compound; space group; system; theory; result
delta2-MoN; -; -; SCAN; "density of states within about 0.2 eV of the Fermi level 0.460 states/eV per atom; mean Fermi velocity 7.212 10⁵ m/s"
Heusler MnRu2Si; -; +3% isotropic strain within the (001) plane; r²SCAN; net magnetic moment 0.78 μB/atom
Bi2Sb4Se6Te3; -; 2D form, isotropic in-plane strain of +1.2%; GGA-PBE; ionization energy 5.64 eV
CaAl2HfO6; R32; P = 10 GPa; r²SCAN; "lattice constant a 5.131 Å; lattice constant c 12.27 Å; density 6.561 g/cm³; mean distance to the nearest neighbour 1.903 Å; shortest distance from O to its first shell of neighbours 1.825 Å; longest distance from O to its first shell of neighbours 2.024 Å"
Cd5BeS3Se3; P3m1; -; MACE-MPA-0 (machine-learned potential); lowest optical phonon at the zone centre (negative if imaginary) 21.65 cm⁻¹
Sb5As3; R3m; -; GGA-PBE; volume 28.4 Å³/atom
ordered CsTlBr1.5Cl1.5; Fmm2; -; r²SCAN; calculated band gap 0.86 eV
ordered GeHf0.5Ti0.5O3; Fm-3m; -; RPBE; calculated smallest direct gap 1.812 eV
Pb2ZnN2; I4/mmm; P = 10 GPa; GGA-PBEsol; volume 15.7 Å³/atom
wurtzite AlP; P63mc; at 2 GPa; GGA-PBEsol; volume 20.0 Å³/atom
ordered Mg0.25Cd0.5Zn0.25O; P3m1; -; HSEsol; calculated smallest direct gap 1.403 eV
ordered PbHf0.5Zr0.5O3; P4/mmm; P = 12 GPa; LDA; change in volume -5.501 %